Calculated properties

harmonic transition-state theory on rev-vdW-DF2 gives the reaction RuOF3* → RuF3* + O* on Ru(0001) (remark: this method missed its lab check on barriers) a log10 of the forward rate constant in s⁻¹ (200 °C) of 9.1, a log10 of the forward rate constant in s⁻¹ (300 °C) of 9.8, a log10 of the forward rate constant in s⁻¹ (400 °C) of 10.3 and a log10 of the backward rate constant in s⁻¹ (300 °C, per site at unit coverages) of 2.7.
rev-vdW-DF2//r²SCAN+rVV10 gives the reaction HfCl4 → HfCl3* + Cl* on clean copper (100) surface (1.01 nm² cell) (remark: not checked against measurements) a reaction energy (from the separated reactants to the adsorbed products) of -0.89 eV.
r²SCAN-D4//ωB97X-D3(BJ) gives the gas-phase dissociative ionization e⁻ + C4H2 → CHCCC⁺ + H + 2 e⁻ (parent molecule: butadiyne) a thermochemical threshold energy at 0 K of 15.29 eV.
RPBE//rev-vdW-DF2 gives CH<sub>3</sub>C(C)O* dissociation into CH<sub>3</sub>CO* and C* on Co(0001) (remark: not checked against measurements) a reaction energy (each species adsorbed separately) of 0.59 eV.
LDA + Kubo-Greenwood on PBEsol geometries gives Zr<sub>4</sub>Al<sub>3</sub> in amorphous form (melt-quenched, atoms at rest) (remark: the same calculation in r2SCAN missed its lab check on glasses; a learned potential made the glass) a residual resistivity of 174 μΩ cm.
LAK on r²SCAN geometries gives an O atom (bonded to 4 In; 2.81 Å from the defect) at an O vacancy (charge 0; the missing O was bonded to 2 In and 1 Zn; nearest metals Zn at 1.6 Å, In at 1.9 Å, In at 1.9 Å, Ga at 3.3 Å and Zn at 3.6 Å) in a-InGaZnO<sub>4</sub> (cooling rate 3 K/ps) (remark: such values missed their lab check; a learned potential made the glass) a quadrupole coupling C_Q of ¹⁷O of 2.97 MHz.
r²SCAN+rVV10 gives a single Sn adatom on free-standing monolayer h-BN with a six-atom ring vacancy (where it lands) a Bader charge of Sn of 0.94 e, a Hirshfeld moment of Sn of 0.00 μB, a net spin moment of 0 μB and a shortest Sn-N distance of 2.06 Å.
DFT (PBEsol) gives Nb lattice-matched in-plane to an V(100) substrate (remark: the same calculation in r2SCAN+rVV10 missed its lab check on wetting) an energy per atom to add monolayer 1 from the unstrained bulk metal (negative if it wets) of -0.10 eV, an energy per atom to add monolayer 2 from the unstrained bulk metal of 0.45 eV, an energy per atom to add monolayer 3 from the unstrained bulk metal of 0.19 eV and a change in surface energy from the first monolayer, against the bulk metal of -0.18 J/m².
B2GP-PLYP-D3(BJ)//ωB97X-D3(BJ) predicts that gaseous SnCl2I2 (name: dichlorodiiodotin) (remark: not checked against measurements) has a vertical ionization energy of 9.98 eV, an adiabatic ionization energy of 9.59 eV and an adiabatic electron affinity of 2.71 eV.
r2SCAN meta-GGA gives ZrO<sub>2</sub> in the polar orthorhombic Pca2₁ phase with Al on 6.25% of the cation sublattice, layered by filling adjacent cation planes ⊥ b in turn, and charge-compensating vacancies on 1.56% of O sites (stress-free, Zr30Al2O63 cell) (remark: not checked against measurements) a calculated band gap (counting any defect levels) of 4.18 eV.
HSE06-D3(BJ)//r²SCAN+rVV10 gives the reaction Si (second layer) + Ge (top layer) → Si (top layer) + Ge (second layer) (direct exchange between the top two layers; the two bonded atoms swap places directly, with no adatom or vacancy to help) on Cl-covered Ge(001)-2×1 (2.56 nm² cell) (remark: not checked against measurements) an activation barrier of 2.66 eV and a reverse barrier of 3.03 eV.
ωB97M-V//ωB97X-D3(BJ) predicts that the unimolecular decomposition IrBr(CO)⁻ → Br⁻ + Ir(CO) in vacuum (remark: not checked against measurements) has a dissociation energy at 0 K of 2.85 eV.
ωB97X-D3(BJ) gives the gas-phase ligand exchange RuOF4 + BH3 → RuH(O)F3 + BH2F (remark: a species has a lower, rearranged form) a Ru-H distance (new bond in the first product) of 1.56 Å, a Ru-H Mayer bond order (new bond in the first product) of 0.89 and a Hirshfeld charge on the Ru in the first product of 0.88 e.
DFT-LDA predicts that gadolinium-doped HfO<sub>2</sub> in the polar Pca2_1 phase, Gd on 12.5% of cation sites with compensating V_O on 3.12% of O sites ((001) film at +2% biaxial strain, one quasi-random Hf28Gd4O62 cell, single domain, axis 1 the long one and 3 along the polarization as counted from fluorite) (remark: not checked against measurements) has a piezoelectric constant e33 of -1.62 C/m², a piezoelectric constant e31 of -1.35 C/m², a piezoelectric constant e32 of -1.24 C/m², a piezoelectric constant e15 of -0.15 C/m² and a piezoelectric constant e24 of 0.52 C/m².
r²SCAN+rVV10 gives Hf-doped rutile TiO<sub>2</sub> (2 Hf replacing Ti in 8 formula units) (one quasi-random cell, stress-free, space group P1, the ideal rutile cell's axes a ≤ b) (remark: not checked against measurements) a lattice constant a of 4.653 Å, a lattice constant b of 4.656 Å, a lattice constant c of 3.019 Å, a volume per formula unit of 32.69 Å³ and a largest deviation of a cell angle from 90° of 0.2 degrees.
r2SCAN meta-GGA gives an In atom (bonded to 6 O at 2.09 to 2.32 Å) in a-In-Zn-O (cation ratio In:Zn = 1:1) (defect-free, quenched sample 4) (remark: such values missed their lab check, which had only other elements; a learned potential made the glass) a quadrupole coupling C_Q of ¹¹⁵In of -127 MHz and a field-gradient asymmetry η of 0.27.
transition-state theory with Eckart tunneling on PBE0-D3(BJ)//ωB97X-D3(BJ) predicts that the protonolysis reaction Zn(C<sub>2</sub>H<sub>5</sub>)<sub>2</sub>(g) + HCOOH(g) → Zn(C<sub>2</sub>H<sub>5</sub>)(HCOO)(g) + C<sub>2</sub>H<sub>6</sub>(g) (remark: the same calculation in ωB97M-V missed its lab check on rates) has a log10 of the rate constant in cm³ molecule⁻¹ s⁻¹ (100 °C, high-pressure limit) of -13.7, a log10 of the rate constant in cm³ molecule⁻¹ s⁻¹ (200 °C, high-pressure limit) of -13.9, a log10 of the rate constant in cm³ molecule⁻¹ s⁻¹ (300 °C, high-pressure limit) of -14.1 and a log10 of the rate constant in cm³ molecule⁻¹ s⁻¹ (400 °C, high-pressure limit) of -14.1.
ωB97X-D3(BJ) predicts that gaseous Sn(OH)(OiPr)⁺ (doublet, cation of: hydroxo(isopropoxo)tin) has a Hirshfeld charge on the Sn atom of 0.78 e, a Hirshfeld charge on the hydroxo ligand of -0.17 e, a Hirshfeld charge on the isopropoxo ligand of 0.39 e, a Hirshfeld spin population on the Sn atom of 0.01, a Hirshfeld spin population on the hydroxo ligand of 0.01 and a Hirshfeld spin population on the isopropoxo ligand of 0.98.
HSE06 ΔSCF gives an In atom (bonded to 6 O at 2.05 to 2.38 Å; 3.5 Å into the amorphous InGaZnO4 from the interface) in a stack of amorphous Al2O3 on amorphous InGaZnO4 (remark: atoms' shifts narrowly missed their lab check; one small model of the interface) a core-level In 3d binding-energy shift (relative to the mean line inside the amorphous InGaZnO4) of -0.10 eV.
HSE06-D3(BJ)//r²SCAN+rVV10 gives the reaction [C2H3O2]* + Mo(NMe2)4 → NMe2* + [C2H3O2]Mo(NMe2)3 (Mo(NMe2)4 = tetrakis(dimethylamido)molybdenum) at a full inhibitor layer of acetic acid (bound by AcOH + OH* → C2H3O2* + H2O; 3.4 per nm²), less one molecule per cell, on amorphous SiO2 with 4.1 OH per nm² (1.45 nm² cell) (remark: not checked against measurements; from a constrained structure, not a true saddle; one patch of a glass that a learned potential made; the slab has a lower form) a transition-state energy (relative to the separated reactants) of 0.16 eV and an activation barrier (from the adsorbed state) of 0.65 eV.
HSE06 at r²SCAN's lattice predicts that the vacancy–H complex (V<sub>O</sub>–H<sub>i</sub>) in monoclinic zirconium dioxide [P2<sub>1</sub>/c, no. 14] (charge +1, at a 3-fold site of O, C1 symmetry, local vibrational mode: the 2nd highest of 2) (remark: the H fills the vacancy) has a harmonic wavenumber of 1096 cm-1.
HSE06-D3(BJ)//r²SCAN+rVV10 predicts that the reaction Hf(NEtMe)4 → Hf(NEtMe)3* + NEtMe* (dissociative adsorption) on Si(100)-p(2×2) with tilted dimers and no adsorbates (1.18 nm² cell) (remark: r2SCAN+rVV10 missed its lab check on barriers; a higher saddle may lie on the way; a lower path may exist; crowded by its periodic images; the saddle may be that of another motion) has an activation barrier (from the adsorbed state) of 1.82 eV and a transition-state energy (relative to the separated reactants) of -2.58 eV.
RPBE on r²SCAN geometries predicts that the (0001) intrinsic stacking fault with ...ABABCBCB... stacking in hafnium [P6<sub>3</sub>/mmc, no. 194] (remark: not checked against measurements) has a fault energy of 169 mJ/m².
HSE06 on r²SCAN+rVV10 geometries predicts that antipolar orthorhombic (Pbca) HfO2 with Zr on 25% of the cation sites (stress-free, one quasi-random Hf24Zr8O64 cell) (remark: not checked against measurements) has an energy relative to the polar Pca21 phase of -11.9 meV per formula unit.
PBE0-D3(BJ) on r²SCAN+rVV10 geometries predicts that one N2 molecule in amorphous hydrogenated silicon carbide (a-SiC:H) containing 42 at.% hydrogen (Si<sub>40</sub>C<sub>44</sub>H<sub>60</sub> model) (at one cell's bottleneck, in a ring of 9 Si and 9 C atoms, centred 1.45 Å from the nearest atom of the undisturbed glass, closest contact N to H 1.95 Å) (remark: not checked against measurements; the glass is a bond-switching model) has a barrier to permeation (highest point of the easiest path through the glass, relative to the free gas) of 1.97 eV and a barrier to diffusion (highest point of the easiest path through the glass, relative to the lowest site) of 1.94 eV.
HSE06 on r²SCAN geometries gives an O atom (neighbours Ga at 1.84 Å (which has 4 O), In at 2.08 Å (5 O), In at 2.13 Å (5 O); 2.16 Å from the defect) at an O vacancy (charge +2; the missing O was bonded to 4 In; nearest metals In at 2.3 Å, In at 2.3 Å, In at 2.5 Å, In at 3.0 Å and In at 3.2 Å) in a-In-Ga-O (cation ratio In:Ga = 3:1) (remark: such values missed their lab check; a learned potential made the glass; includes a lasting rearrangement of the glass) a quadrupole coupling C_Q of ¹⁷O of 6.25 MHz and a field-gradient asymmetry η of 0.18.
optB88-vdW//r²SCAN+rVV10 gives the reaction MoCl5 → MoCl4* + Cl* at a full inhibitor layer of trimethoxy(propyl)silane (bound by Si(nPr)(OMe)3 + H* → SiC5H13O2* + CH4O; 2.0 per nm²) on amorphous TiO<sub>2</sub> surface bearing 4.1 OH groups per nm² (1.46 nm² cell) (remark: not checked against measurements; from a constrained structure, not a true saddle; one patch of a glass that a learned potential made; the true top may be higher) a transition-state energy (relative to the separated reactants) of -1.01 eV and a shift of the transition-state energy by the inhibitor (inhibited less uninhibited surface, each at its best site) of 0.29 eV.
r2SCAN meta-GGA gives a Ga atom (neighbours O at 1.88, 1.89, 1.90 and 2.10 Å; nearest metal Ga at 2.74 Å; 1.93 Å from the defect) with the most spin in its sphere at an O vacancy (charge +1; the missing O was bonded to 3 Ga and 1 Zn; nearest metals Ga at 1.6 Å, Ga at 1.9 Å, Zn at 2.6 Å, Ga at 2.8 Å and Ga at 3.6 Å) in amorphous Ga-Zn oxide (Ga:Zn = 5:1) (remark: a learned potential made the glass; this form is never the stable one in HSE06) a net s spin on the atom (in its PAW sphere) of 0.053 electrons, a net p spin on the atom (in its PAW sphere) of 0.078 electrons and a net d spin on the atom (in its PAW sphere) of 0.014 electrons.
harmonic transition-state theory on r²SCAN+rVV10//rev-vdW-DF2 gives the reaction Al(acac)Cl2* → Al(acac)Cl* + Cl* on Al-terminated θ-CuAl2(001) (acac: acetylacetonate) (remark: the same calculation in rev-vdW-DF2 missed its lab check on barriers) a log10 of the reaction probability per collision from the gas (300 °C) of 0.0.
transition-state theory on optB88-vdW//r²SCAN+rVV10 predicts that the reaction O-H* + Hf(NMe2)4 → O-Hf(NMe2)3* + HNMe2 (Hf(NMe2)4 = tetrakis(dimethylamido)hafnium) at a full inhibitor layer of ethanethiol (bound by EtSH + OH* → C2H5S* + H2O; 3.3 per nm²) on amorphous HfO2 with 6.7 OH per nm² (1.19 nm² cell, gas at 10 Pa) (remark: not checked against measurements; from a constrained structure, not a true saddle; one patch of a glass that a learned potential made; with estimated vibrations) has a Arrhenius activation energy of the reaction from the adsorbed state (250 °C) of 1.01 eV, a log10 of the rate constant of the reaction from the adsorbed state in s⁻¹ (250 °C) of 5.8, a log10 of the reverse rate constant in s⁻¹ (250 °C) of 5.7 and a log10 of the reaction probability per collision (250 °C) of -11.1.
B3LYP-D4/C-PCM gives the first transition state for Si–O bond cleavage in SiF<sub>3</sub>-OSi(OH)<sub>2</sub>F (SiO<sub>2</sub> cluster model) by H<sub>3</sub>PO<sub>4</sub> in water (3 further explicit waters, etchant at 1 mol/L, associative path; at this point: Si-O forms) a Si-O distance (bond to the leaving group) of 1.604 Å, a magnitude of the imaginary frequency of 144 cm-1, a Si-O distance (forming bond) of 2.259 Å and an angle between the forming bond and the bond to the leaving group of 83 degrees.
r²SCAN+rVV10 predicts that Nb on W's site in free-standing monolayer WSi2N4 has a most stable charge with Fermi level in mid gap of -1 e.